{"compound": "Si on Al's site near the interface of Al2O3 on Si(001)", "system": "interface 2 between the lower (001) face of Si and amorphous Al2O3, 1.6 Å into the Al2O3, 4 O nearest neighbours", "method": "HSE06", "remark": "one site in one model", "net spin magnetic moment in charge state +1 [Bohr magnetons]": 0.00, "nearest-neighbor distance of the Si atom, to O, charge state +1 [angstrom]": 1.571, "q_IAO(Si), charge state +1 [e]": 1.81}
{"compound": "an As vacancy with added F near the interface of Al2O3 on Ga-terminated GaAs(001)", "system": "1.7 Å into the GaAs from interface 1, the upper cation-terminated (001) face of GaAs against Al2O3", "method": "HSE06", "remark": "one site in one model; its depth differs with its charge", "net spin magnetic moment in charge state -2 [Bohr magnetons]": 0.00, "nearest-neighbor distance of the F atom, to Ga, charge state -2 [angstrom]": 1.799, "q_IAO(F), charge state -2 [e]": -0.54}
{"compound": "interstitial O near the interface of SiO2 on 4H-SiC(11-20)", "system": "0.4 Å into the amorphous SiO2 from interface 2, bonded to 1 C + 2 Si at charge 0, bonded to 2 Si at charge -2", "method": "HSE06", "remark": "one site in one model", "net spin magnetic moment in charge state 0 [Bohr magnetons]": 0.00, "nearest-neighbor distance of the O atom, to C, charge state 0 [angstrom]": 1.447, "q_IAO(O), charge state 0 [e]": -0.66}
{"compound": "Zn_Si substitutional defect near the amorphous SiO2–amorphous InGaZnO4 interface, model 2", "system": "interface 2, depth 1.6 Å into a-SiO2, 4 oxygen neighbors", "method": "HSE06", "remark": "one site in one model", "net spin magnetic moment in charge state +2 [Bohr magnetons]": 0.00, "nearest-neighbor distance of the Zn atom, to O, charge state +2 [angstrom]": 1.784, "q_IAO(Zn), charge state +2 [e]": 1.53}
{"compound": "O vacancy with added NH near the interface of amorphous SiO2 on β-Ga2O3(-201)", "system": "β-Ga2O3, 1.0 Å from interface 1", "method": "HSE06", "remark": "one site in one model; the passivant doesn't stay bonded at the defect", "net spin magnetic moment in charge state +6 [Bohr magnetons]": 0.00}
{"compound": "H interstitial (H_i) near the interface, o-HfO2(100) on a-SiO2", "system": "4.0 Å deep on the o-HfO2 side of interface 2, +1 charge state bonded to 1 O, -1 charge state bonded to 3 Hf", "method": "HSE06", "remark": "one site in one model", "net spin magnetic moment in charge state -1 [Bohr magnetons]": 0.00, "nearest-neighbor distance of the H atom, to Hf, charge state -1 [angstrom]": 1.984, "q_IAO(H), charge state -1 [e]": -0.25}
{"compound": "V_O with added H near the a-Al2O3/a-SiO2 interface", "system": "1.7 angstroms inside the SiO2 (amorphous) from interface 1", "method": "HSE06", "remark": "one site in one model", "net spin magnetic moment in charge state 0 [Bohr magnetons]": 1, "nearest-neighbor distance of the H atom, to Si, charge state 0 [angstrom]": 1.451, "q_IAO(H), charge state 0 [e]": -0.16, "largest Hirshfeld-projected spin on any one atom, an Si atom, charge state 0 [Bohr magnetons]": 0.31}
{"compound": "Hf on In's site near the interface of amorphous HfO2 on amorphous In2O3", "system": "6.6 Å into the amorphous In2O3 from interface 1, at a site bonded to 6 O", "method": "HSE06", "remark": "one site in one model", "net spin magnetic moment in charge state +1 [Bohr magnetons]": 0.00, "nearest-neighbor distance of the Hf atom, to O, charge state +1 [angstrom]": 2.026, "q_IAO(Hf), charge state +1 [e]": 1.64}
{"compound": "V_O near the Al2O3/InAs(001) interface (In-terminated InAs)", "system": "3.2 Å into the amorphous Al2O3 from interface 2, the lower cation-terminated (001) face of InAs against Al2O3, at a site bonded to 3 Al", "method": "HSE06", "remark": "one site in one model", "net spin magnetic moment in charge state +1 [Bohr magnetons]": 1, "closest Al–Al distance across the vacancy at charge +1 [angstrom]": 2.96, "largest Hirshfeld-projected spin on any one atom, an Al atom, charge state +1 [Bohr magnetons]": 0.35}
{"compound": "C_O with added H near the a-HfO2/a-InGa3Zn2O8 interface", "system": "0.1 angstroms inside the HfO2 (amorphous) from interface 1", "method": "HSE06", "remark": "one site in one model; the passivant doesn't stay bonded at the defect", "net spin magnetic moment in charge state +3 [Bohr magnetons]": 0.00}
{"compound": "an O vacancy near the interface of amorphous HfO2 on monolayer WS2", "system": "1.6 Å into the amorphous HfO2 from interface 2, at a site bonded to 3 Hf", "method": "HSE06+D3(BJ)", "remark": "one site in one model; the defect moves or rebonds away from this site", "net spin magnetic moment in charge state +2 [Bohr magnetons]": 0.00, "closest Hf–Hf distance across the vacancy at charge +2 [angstrom]": 3.10}
{"compound": "a regular Si-Si bond with added 2 H near the interface of SiO2 on relaxed Si0.25Ge0.75(001)", "system": "0.7 Å into the Si0.25Ge0.75 from interface 2", "method": "HSE06", "remark": "one site in one model; the passivant doesn't stay bonded at the defect", "net spin magnetic moment in charge state +2 [Bohr magnetons]": 0.00}